Computed values

* balanced reaction W(CO)₆(g) + 6 O₃(g) ⟶ W(s) + 6 O₂(g) + 6 CO₂(g): RPBE//rev-vdW-DF2 (remark: this method missed its lab check, putting depositions too far uphill) electronic reaction energy ΔE_r -22.83 eV, free energy of reaction, ΔG_r, at 200 °C and a partial pressure of 1 bar for each gas -25.63 eV, free energy of reaction, ΔG_r, at 300 °C and a partial pressure of 1 bar for each gas -26.24 eV, free energy of reaction, ΔG_r, at 400 °C and a partial pressure of 1 bar for each gas -26.84 eV
* amorphous mixed oxide of indium, gallium and zinc in the atomic proportions 5:1:3, Zn atom (bonded to 4 O; 3.45 Å from the defect) at an O vacancy (charge 0; the missing O was bonded to 1 In, 1 Ga and 1 Zn; nearest metals Ga at 1.4 Å, Zn at 1.6 Å, In at 2.1 Å, Zn at 3.3 Å and Zn at 3.4 Å): HSE06 on r2SCAN geometries (remark: such values missed their lab check; a learned potential made the glass) ⁶⁷Zn quadrupole coupling C_Q (eQV_zz/h) -21.2 MHz
* pristine NiAl(110), ordered monolayer of the alkyne C8H6 (R-C≡CH → RCC* + ½ H2, R = phenyl), 4.33 molecules per square nanometre, with 2 in the computational cell: rev-vdW-DF2 (remark: this kind of calculation missed its lab check) molecular layer thickness, taken as the vertical distance from the uncoated surface's top atom to the layer's top atom, H not counted 5.7 angstrom
* clean Cu₂O(111) surface, C atom (bonded to 3 H and N; one of 6 alike) of intact adsorbed HfCp(NMe2)3, adsorbate coverage of 0.81 per nm²: r2SCAN+rVV10 (remark: another termination may be more stable; the surface is metastable, as it has a lower form; partly dissociated, with a bond stretched by over 18%) minimum bond distance r_min(C–H) 1.09 angstrom, max. C-H bond distance 1.10 angstrom, length of the C–N bond 1.48 angstrom, Δz above the uppermost heavy atom of the adsorbate-free surface 1.7 angstrom
* Al(CH₃)₂Cl* → Al(CH₃)Cl* + CH₃* step on a mixed Al/Ir-terminated IrAl(110) slab carrying 7.8 co-adsorbed CH₃ per nm² beforehand, 1.02 nm² of surface per periodic cell: harmonic transition-state theory on rev-vdW-DF2 (remark: this method missed its lab check on clean surfaces' barriers; the barrier may be too high, as the path starts above the reactants' lowest state; a structure isn't fully relaxed; may be too fast, as any rise to the separated fragments isn't counted) log10 of the forward rate constant in s⁻¹ at 200 °C -14.8, log10 of the forward rate constant in s⁻¹ at 300 °C -10.3, log10 of the forward rate constant in s⁻¹ at 400 °C -7.0, log10 γ (reaction probability per gas-phase collision with the surface, no blocking by the layer, 300 °C) -22.8
* clean Ir(111), ordered monolayer of the alkyne C8H6 (R-C≡CH → RCC* + ½ H2, R = phenyl), 4.49 molecules per square nanometre, with 2 in the computational cell: rev-vdW-DF2 (remark: this kind of calculation missed its lab check; such tilts were far too large) average tail tilt angle from the surface normal 20 degrees
* amorphous In-Zn-O with In:Zn = 5:1, O atom (neighbours Zn at 1.94 Å (which has 4 O), In at 2.05 Å (5 O), In at 2.20 Å (6 O), In at 2.27 Å (6 O)), defect-free, melt-quenched sample 7, broadened by 1 eV, energy scale aligned to the experimental peak of ZnO: r2SCAN with half a core hole (remark: not checked against measurements; a learned potential made the glass) maximum cross-section σ_max of the 1st of 3 O K-edge absorption peaks 0.97 Mb, O K-edge absorption cross section at the 2nd of 3 peaks 0.87 Mb, O K-edge XAS peak height (absolute cross section, 3rd of 3 peaks) 0.50 Mb
* α-cristobalite SiO2(101) with 4.9 single silanols per nm², band of the O-H stretch of hydrogen-bonded OH bonded to Si (one mode per cell) at the reacting site after the step O-H* + HfCp(NMe2)3 → O-Hf(NMe2)3* + CpH, 1.6 nm² cell: rev-vdW-DF2 (remark: the product may have lower forms) average interatomic distance in the bonds that stretch 1.042 angstrom
* B adatom on the Si-terminated NbSi₂(101̄2) surface, 1.0 B atoms per nm², energetically preferred site: RPBE on rescaled rev-vdW-DF2 geometries (remark: the same calculation in rev-vdW-DF2 missed its lab check on pure metals) E_ads(B) vs. BH₃(g) − 3/2 H₂(g) (exothermic if < 0) -0.92 eV
* ZnSe (zinc selenide), P_Se defect, minimum-energy configuration at every charge state: r2SCAN meta-GGA (remark: not checked against measurements) relaxation volume of the defect with charge -1, electron chemical potential at the VBM -5.6 Å^3, relaxation volume for q = -1, E_F at the CBM -16.1 Å^3, sensitivity of the defect formation energy to biaxial tensile strain in the (001) plane, charge state -1, electron chemical potential at the VBM 19 meV/%, ∂E_form/∂ε for [110] uniaxial loading with free lateral relaxation, tensile strain positive, charge -1, Fermi energy at the VBM 9 meV/%
* Cl on O's site in a stack of amorphous Al₂O₃ between Ru(0001) electrodes, in the a-Al₂O₃ dielectric, 8.4 Å from the terminating plane of the electrode at interface 1, first shell of 3 Al, density per area 10.5×10¹³ cm⁻²: r2SCAN meta-GGA (remark: one site in one model; includes another atom's leaving its site) defect charge state q at the Fermi level of the electrode 1 e, number of electrons transferred from the defect to the electrode (Bader) 0.38, Bader effective charge of the Cl atom (negative = electrons gained) -0.86 e, minimum bond length at the Cl atom (Cl–Al bond) 2.250 angstrom
* CoH(PF₃)₄* dissociation to CoH(PF₃)₃* and PF₃* on Co–Si-terminated CoSi(100) with an adlayer of 20.5 Co atoms nm⁻², 1.56 nm² of surface per periodic cell: optB88-vdW//rev-vdW-DF2 (remark: the same calculation in rev-vdW-DF2 missed its lab check on clean surfaces' barriers; the path may rise further; only an estimate, as no saddle converged; further bonds break past the saddle) E_a,app (from the gas-phase reactant) -0.66 eV
* amorphous mixed oxide of indium, gallium and zinc in the atomic proportions 4:1:1, In atom (bonded to 5 O and 1 H; to 6 O without the defect; 1.93 Å from the defect) at an O vacancy holding two H (charge 0; as two H on metals; the missing O was bonded to 3 In and 1 Zn; nearest metals In at 2.2 Å, Zn at 2.2 Å, In at 2.3 Å, In at 2.5 Å and Ga at 3.2 Å): LAK on r2SCAN geometries (remark: such values missed their lab check, which had only other elements; a learned potential made the glass) ¹¹⁵In quadrupole coupling C_Q (eQV_zz/h) 62 MHz
* sixfold-coordinated site on the α-AlF₃ (011̄2) surface, reaction Al* + 3 F* + 3 HNMe2(g) → Al vacancy + Al(NMe2)3(g) + 3 HF(g) at a top Al atom (originally bonded to 6 F), simulation cell with a 1.92 nm² cross-section parallel to the surface: ωB97M-V//r2SCAN+rVV10 (remark: r2SCAN+rVV10 missed its lab check on which materials etch) overall reaction energy, normalized per atom removed 8.60 eV
* RuAl (space group Pm-3m), K on Al's site: PBEsol on r2SCAN geometries (remark: not checked against measurements) solution energy of K relative to bulk K and bulk Al 7.76 eV
* Mo (molybdenum) (space group Im3̄m, cubic), tantalum atoms randomly occupying molybdenum lattice sites, 12.0 defects per 100 lattice sites: r2SCAN on PBEsol geometries N(E_F) 0.46 states/(eV atom)
* Si–Br bond scission via acid hydrolysis with H₃O⁺(aq) in the post-halogen-etch silicon model cluster Si(SiH₃)₃–Br, 2 additional explicit water molecules, 1 M etchant, associative mechanism: ωB97M-V/C-PCM//B3LYP-D4 (remark: this method missed its lab check; no saddle was found, so a constrained structure stands in for it; probably too high, as the hydronium must stay beside the bond) ΔG_TS2 relative to the free reactants (Si-Br breaking, T = 25 °C) 89.9 kJ mol⁻¹
* gaseous Co(CO)2(NO)(PMe3)⁺, doublet, cation of: dicarbonyl(nitrosyl)(trimethylphosphine)cobalt: ωB97X-D3(BJ) Co–C interatomic distance (central atom to ligand) 1.923 angstrom, distance between the cobalt and nitrogen atoms 1.734 angstrom, distance between the cobalt and phosphorus atoms 2.300 angstrom, carbon–cobalt–carbon angle 104 degrees, minimum bond angle θ(C–Co–N) 126 degrees, maximum C–Co–N valence angle 128 degrees
* hydroxylated m-ZrO₂(1̄11) at a bridging OH coverage of 4.5 nm⁻², Zr atom (in C5H5Zr; bonded to 5 C, and to 3 O of the surface) of the adsorbed product of the step O-H* + (O)2Zr(C5H5)(NMe2)* → (O)3Zr(C5H5)* + HNMe2 (earlier: ZrCp(NMe2)3 binds at O-H and loses NMe2 as HNMe2, then the grafted group loses NMe2 as HNMe2 to another O-H), adsorbate coverage of 0.75 per nm²: HSE06 ΔSCF on r2SCAN+rVV10 geometries (remark: its lab check passed, but had no case like this; the product may have lower forms; less sure for a transition metal in a compound) XPS chemical shift of Zr 3d5/2 from the substrate component -0.28 eV
* bixbyite indium oxide, Ti_In–V_In, at In sites with 6 O neighbors (average 2.18 Å) and 6 O neighbors (average 2.19 Å), spin moment 1 μB in the -1 charge state and 0 μB in the -2 charge state, with the -1 charge state in a metastable structure: r2SCAN meta-GGA (remark: one charge is never the lowest (negative U); such barriers missed their lab check, and real ones can be far lower) classical electron capture barrier at charge -1 from the configuration coordinate diagram 0.00 eV, Marcus barrier for electron capture in charge state -1 0.02 eV
* (2×1) reconstruction of clean Si(001), band of the symmetric Ge-H stretch of GeH2 bonded to Ge (one mode per cell) at the reacting site after the step Ge2H6(g) → Ge2H5* + H* (at neighbouring atoms of two dimers in one row (bare Si and bare Ge)), cell covering 2.4 square nanometres: GGA-PBEsol (remark: not checked against measurements; the product may have lower forms) I_IR per cell (E ⊥ surface) 16 km/mol
* H_i near the interface between amorphous Al₂O₃ and β-Ga₂O₃(2̄01), 4.3 Å into the β-Ga2O3 from interface 1, bonded to 1 O at charge +1, bonded to 2 Ga at charge -1, Fermi level at the VBM of β-Ga2O3, against H2 molecules: r2SCAN meta-GGA (remark: one site in one model; not checked against measurements) formation energy (q = +1) -2.10 eV, formation energy (q = -1) 4.75 eV
* TaAl3 (space group I4/mmm), D022 structure, in tension along [101], other stresses relaxed: r2SCAN meta-GGA (remark: this method missed its lab check) ideal tensile strength (ITS, first local maximum in true stress) 21.2 GPa, σ_ideal/E 0.076
* ordered Ga₀.₅Al₀.₅Sb (space group P4̄m2, tetragonal), Zn_Al defect, atomically ordered alloy, each species in equilibrium with its pure elemental phase: r2SCAN+rVV10 with HSE06 band edges (remark: not checked against measurements) energy of defect formation with the Fermi level at the gap centre 0.36 eV, most stable charge state with the Fermi level at midgap -1 e